Calculated properties

Calculations on gaseous InEtCl2 with PBE0-D3(BJ) yield an In-C bond length (central atom to ligand) of 2.145 Å, an In-Cl bond length (central atom to ligand) of 2.332 Å, an intrinsic atomic orbital partial charge on the central indium of 0.98 e and a net Bader charge on the In center of 1.43 e. With ωB97X-D3(BJ), we obtain for gaseous InMe2(nPr) (name: dimethyl(propyl)indium) a distance from central In to ligand C of 2.159 Å, a smallest C–In–C bond angle of 119 ° and a max. bond angle C-In-C of 122 °. Calculations on gaseous InMe(NCO) (name: (isocyanato)(methyl)indium) with ωB97X-D3(BJ) yield a distance from central In to ligand C of 2.185 Å, a d(In–N) of 2.079 Å and a bond angle ∠(C–In–N) of 111 °. Calculations on gaseous InMe(NMe2) (name: (dimethylamido)(methyl)indium) with ωB97X-D3(BJ) yield a distance from central In to ligand C of 2.185 Å, a d(In–N) of 2.040 Å and a bond angle ∠(C–In–N) of 114 °. Calculations on the reactant adduct in the vapor-phase protolysis step In(CH3)3 + N2H4 → In(NH2NH)(CH3)2 + CH4 (multiplicity: singlet) with ωB97X-D3(BJ) yield an In-C internuclear distance for the bond broken in going from reactants to products of 2.17 Å, an In-C MBO (bond broken on reaction) of 1.01, a H-N internuclear distance for the bond broken in going from reactants to products of 1.01 Å, a H-N MBO (bond broken on reaction) of 0.98, an indium–nitrogen distance for the bond that the reaction forms of 2.41 Å and a MBO of the In–N bond that forms in the reaction of 0.26. With ωB97X-D3(BJ), we obtain for gaseous InMe2(NEtMe) (name: (ethylmethylamido)dimethylindium) a distance from central In to ligand C of 2.139 Å, a d(In–N) of 2.025 Å, a ∠C–In–C of 133 °, a smallest ∠(C–In–N) of 113 ° and a largest C–In–N bond angle of 114 °. Calculations on gaseous In(CH2SiMe3)Cl2 (name: dichloro(trimethylsilylmethyl)indium) with ωB97X-D3(BJ) yield a distance from central In to ligand C of 2.105 Å, a distance from central In to ligand Cl of 2.316 Å, a smallest ∠(C–In–Cl) of 124 °, a largest C–In–Cl bond angle of 125 ° and a ∠Cl–In–Cl of 111 °. With ωB97X-D3(BJ), we obtain for gaseous InMe(OH)2 (name: dihydroxo(methyl)indium) a d(In–C) of 2.114 Å, a distance from central In to ligand O of 1.990 Å, a bond angle ∠(C–In–O) of 124 ° and a ∠O–In–O of 112 °.